DFT results

monoclinic MgZnPI (space group Pc), 2 + 2 superlattice by PBEsol => average Zn nearest-neighbor distance 2.272 Å, average Mg nearest-neighbor distance 2.439 Å